According to DFT (r2SCAN), 193Ir Mössbauer spectroscopy of Ga4 Ir1 Rh2 Ru1 (R3̄m, no. 166) has a Mössbauer quadrupole splitting of iridium of 0.40 mm/s, an iridium electric field gradient (Vzz) of 2.62 ×10²¹ V/m² and an EFG asymmetry parameter η at the Ir site of 0.00.
At the r2SCAN+rVV10 level, 197Au Mössbauer spectroscopy of At1 Au1 Ba2 (R3̄m, no. 166) shows a Mössbauer quadrupole splitting of gold of -0.13 mm/s, a gold electric field gradient (Vzz) of -1.19 ×10²¹ V/m² and an EFG asymmetry parameter η at the Au site of 0.00.
At the DFT (r2SCAN) level, 197Au Mössbauer spectroscopy of Au1 Ga1 Nb3 (P2₁3, no. 198) shows a Mössbauer quadrupole splitting of gold of -1.59 mm/s, a gold electric field gradient (Vzz) of -14.9 ×10²¹ V/m² and an EFG asymmetry parameter η at the Au site of 0.00.
According to DFT (r2SCAN), 193Ir Mössbauer spectroscopy of Ir1 Sn1 Zn1 (P4/nmm, no. 129) has a Mössbauer quadrupole splitting of iridium of 0.58 mm/s, an iridium electric field gradient (Vzz) of 3.78 ×10²¹ V/m² and an EFG asymmetry parameter η at the Ir site of 0.00.
According to DFT (r2SCAN), 197Au Mössbauer spectroscopy of Au1 K3 Pb4 (Pmmn, no. 59) has a Mössbauer quadrupole splitting of gold of -4.07 mm/s, a gold electric field gradient (Vzz) of -38.2 ×10²¹ V/m² and an EFG asymmetry parameter η at the Au site of 0.16.
At the DFT (r2SCAN) level, the 193Ir Mössbauer spectrum of Ta2IrAu (P4/mmm) shows a Mössbauer quadrupole splitting of iridium of -1.09 mm/s, an iridium electric field gradient (Vzz) of -7.08 ×10²¹ V/m² and an EFG asymmetry parameter η at the Ir site of 0.00.
At the DFT (r2SCAN) level, the 197Au Mössbauer spectrum of La2Pd3AuAs4 (P-4m2) shows a Mössbauer quadrupole splitting of gold of -0.12 mm/s, a gold electric field gradient (Vzz) of -1.09 ×10²¹ V/m² and an EFG asymmetry parameter η at the Au site of 0.00.
At the r2SCAN+rVV10 level, 197Au Mössbauer spectroscopy of C₁₁H₂₀AuClN₂ (C2/c, no. 15) shows a Mössbauer quadrupole splitting of gold of -7.08 mm/s, a gold electric field gradient (Vzz) of -66.7 ×10²¹ V/m² and an EFG asymmetry parameter η at the Au site of 0.08.
At the r2SCAN+rVV10 level, 193Ir Mössbauer spectroscopy of Ir1 Pd1 Se6 (P1̄, no. 2) shows a Mössbauer quadrupole splitting of iridium of 1.31 mm/s, an iridium electric field gradient (Vzz) of 7.68 ×10²¹ V/m² and an EFG asymmetry parameter η at the Ir site of 0.82.
At the DFT (r2SCAN) level, 197Au Mössbauer spectroscopy of Au1 Pd9 Sc2 (P4/mmm, no. 123) shows a Mössbauer quadrupole splitting of gold of 0.17 mm/s, a gold electric field gradient (Vzz) of 1.59 ×10²¹ V/m² and an EFG asymmetry parameter η at the Au site of 0.00.
According to r2SCAN+rVV10, the 193Ir Mössbauer spectrum of SrIrSb2 (Immm) has a Mössbauer quadrupole splitting of iridium of -1.73 mm/s, an iridium electric field gradient (Vzz) of -11.1 ×10²¹ V/m² and an EFG asymmetry parameter η at the Ir site of 0.32.
At the DFT (r2SCAN) level, 193Ir Mössbauer spectroscopy of Ir1 O6 W1 (P2₁/c, no. 14) shows a Mössbauer quadrupole splitting of iridium of -0.10 mm/s, an iridium electric field gradient (Vzz) of -0.60 ×10²¹ V/m² and an EFG asymmetry parameter η at the Ir site of 0.72.
According to DFT (r2SCAN), 193Ir Mössbauer spectroscopy of Ir2 Mn1 Rh1 (I4/mmm, no. 139) has a Mössbauer quadrupole splitting of iridium of 0.58 mm/s, an iridium electric field gradient (Vzz) of 3.78 ×10²¹ V/m² and an EFG asymmetry parameter η at the Ir site of 0.00.
According to DFT (r2SCAN), 193Ir Mössbauer spectroscopy of Cr1 Ir1 O6 Pd1 (P3̄1c, no. 163) has a Mössbauer quadrupole splitting of iridium of 1.48 mm/s, an iridium electric field gradient (Vzz) of 9.60 ×10²¹ V/m² and an EFG asymmetry parameter η at the Ir site of 0.00.
At the DFT (r2SCAN) level, 193Ir Mössbauer spectroscopy of Co1 Ge1 Ir1 Ti1 (I4̄m2, no. 119) shows a Mössbauer quadrupole splitting of iridium of -0.01 mm/s, an iridium electric field gradient (Vzz) of -0.087 ×10²¹ V/m² and an EFG asymmetry parameter η at the Ir site of 0.00.
According to DFT (r2SCAN), 193Ir Mössbauer spectroscopy of Ca3 Ir2 Zn9 (Immm, no. 71) has a Mössbauer quadrupole splitting of iridium of -1.47 mm/s, an iridium electric field gradient (Vzz) of -9.04 ×10²¹ V/m² and an EFG asymmetry parameter η at the Ir site of 0.59.
At the DFT (r2SCAN) level, the 197Au Mössbauer spectrum of La5Ir2AuIn2 (P4/mbm) shows a Mössbauer quadrupole splitting of gold of 0.03 mm/s.
At the DFT (r2SCAN) level, 193Ir Mössbauer spectroscopy of Ce2 Ge4 Ir1 Pd1 (Amm2, no. 38) shows a Mössbauer quadrupole splitting of iridium of -0.79 mm/s, an iridium electric field gradient (Vzz) of -4.82 ×10²¹ V/m² and an EFG asymmetry parameter η at the Ir site of 0.65.
According to DFT (r2SCAN), 197Au Mössbauer spectroscopy of Au1 Gd2 Mg3 Pd2 Y1 (Amm2, no. 38) has a Mössbauer quadrupole splitting of gold of 0.75 mm/s, a gold electric field gradient (Vzz) of 7.03 ×10²¹ V/m² and an EFG asymmetry parameter η at the Au site of 0.19.
At the DFT (r2SCAN) level, 197Au Mössbauer spectroscopy of Ag1 Au1 Cu1 Zn3 (P2₁/m, no. 11) shows a Mössbauer quadrupole splitting of gold of 1.04 mm/s, a gold electric field gradient (Vzz) of 8.76 ×10²¹ V/m² and an EFG asymmetry parameter η at the Au site of 0.85.
According to DFT (r2SCAN), 193Ir Mössbauer spectroscopy of Au1 Ir1 Zn2 (Cmmm, no. 65) has a Mössbauer quadrupole splitting of iridium of 2.73 mm/s, an iridium electric field gradient (Vzz) of 16.7 ×10²¹ V/m² and an EFG asymmetry parameter η at the Ir site of 0.63.
At the DFT (r2SCAN) level, the 197Au Mössbauer spectrum of NbNiAu (C2/m) shows a Mössbauer quadrupole splitting of gold of 0.40 mm/s, a gold electric field gradient (Vzz) of 3.55 ×10²¹ V/m² and an EFG asymmetry parameter η at the Au site of 0.63.
According to DFT (r2SCAN), 193Ir Mössbauer spectroscopy of Co2 Cr1 Ir1 (Cmcm, no. 63) has a Mössbauer quadrupole splitting of iridium of 1.37 mm/s, an iridium electric field gradient (Vzz) of 8.86 ×10²¹ V/m² and an EFG asymmetry parameter η at the Ir site of 0.06.
At the DFT (r2SCAN) level, the 197Au Mössbauer spectrum of Hf2RhAu (P4/mmm) shows a Mössbauer quadrupole splitting of gold of -0.28 mm/s, a gold electric field gradient (Vzz) of -2.60 ×10²¹ V/m² and an EFG asymmetry parameter η at the Au site of 0.00.